amorphous phase of InGaZnO4 (270 K/ps quench), O atom (bonded to 2 Ga and 2 Zn; 2.46 Å from the defect) at interstitial H (charge -1; as H on metal; nearest metals Zn at 1.7 Å, In at 1.9 Å, Zn at 2.6 Å, Ga at 2.8 Å and Ga at 3.0 Å) by r²SCAN (remark: such values missed their lab check; a learned potential made the glass; usually not the lowest form at this charge) → ¹⁷O quadrupolar coupling constant C_Q 3.65 MHz, quadrupole asymmetry parameter η 0.71
amorphous SiO2 of low density, reaction Si-O + H2O → Si-OH + H-O of one molecule with one Si-O bond, at one 1.63 Å bond picked as typical, with the attacked Si bonded to 4 O, and the leaving O to 2 Si at an angle of 127° to the bond by r2SCAN+rVV10 (remark: the glass is a bond-switching model; other bonds change too) → zero-point energy correction to the reaction energy (relative to the free gas and the empty glass) 0.14 eV
dissociation of C2H5* into CH3CH* and H* on N-terminated ε-TaN(10-11) by RPBE//rev-vdW-DF2 → activation energy from the adsorbed reactant 0.70 eV
gaseous Co(NO), name: nitrosylcobalt by PBE0-D3(BJ)//ωB97X-D3(BJ) (remark: the triplet is spin-contaminated, so the true gap may differ much; a ground state's spin is unsure; lacks the spin-orbit correction) → S–T gap E_triplet − E_singlet (without ZPVE) 0.00 eV